First-principles data

Within rVV10, Zn6S3Se2Te (P3m1) is found to have a theoretical energy gap between occupied and unoccupied states of 0.048 eV.
Sb substituting for S in AgCuHgSiS4 (I-4) (1 in 16) was studied in vdW-DF-cx, where its theoretical energy gap between occupied and unoccupied states equals 0.000 eV.
Within HSE06 hybrid DFT, Te substituting for I in SrCaNI (P63mc) (1 in 8) is found to have a theoretical energy gap between occupied and unoccupied states of 0.000 eV.
VCl3 (P-31m) was studied in HSE06+D3(BJ), where its theoretical energy gap between occupied and unoccupied states equals 2.523 eV and its largest on-site spin moment equals 1.834 Bohr magnetons.
Within HSE06 hybrid DFT, chromium on the tin site (Cr_Sn) in tetragonal rutile SnO2 (1 of 8 replaced) is found to have a theoretical energy gap between occupied and unoccupied states of 2.248 eV, a cell spin magnetic moment of 2 Bohr magnetons and a largest on-site spin moment of 1.878 Bohr magnetons.
A neutral tellurium self-interstitial (Te_i) in WMoS2Te2 (P-3m1) (periodic cell with 48 atoms) was studied in rVV10, where its theoretical energy gap between occupied and unoccupied states equals 0.000 eV.
Within DD-r2SCANH, aluminum on the copper site (Al_Cu) in RaCuB2O5 (C2) (12.5% Al substitution) (remark: doubtful: the k-mesh, or the interpolation on it, may be too coarse) is found to have a theoretical energy gap between occupied and unoccupied states of 0.654 eV.
A neutral indium antisite on the phosphorus site (In_P) (next to 1 P) in ordered In0.5Ga0.5P (R-3m) (periodic cell with 32 atoms) was studied in HSE06 hybrid DFT, where its theoretical energy gap between occupied and unoccupied states equals 0.000 eV.
Within DFT-LDA, a neutral indium monovacancy (V_In) (site 1 of 2) in ordered In0.6Al0.4Sb (I-4m2) (periodic cell with 30 atoms) is found to have a theoretical energy gap between occupied and unoccupied states of 0.000 eV.
Indium on the tin site (In_Sn) in Na2ZnSn2S6 (Fdd2) (1 of 8 replaced) was studied in CAM-B3LYP, where its theoretical energy gap between occupied and unoccupied states equals 3.795 eV, its cell spin magnetic moment equals 1 Bohr magnetons and its largest on-site spin moment equals 0.656 Bohr magnetons.
A neutral aluminum monovacancy (V_Al) (site 2 of 2) in GaAl2N3 (P31m) (periodic cell with 36 atoms) was studied in GGA-PBEsol (remark: doubtful: two programs disagree under PBEsol), where its theoretical energy gap between occupied and unoccupied states equals 0.124 eV.
In substituting for Hg (site 5 of 5) in Hg5Zn2Se2Te5 (Cm) (1 in 15) was studied in HSE06 hybrid DFT, where its theoretical energy gap between occupied and unoccupied states equals 0.000 eV.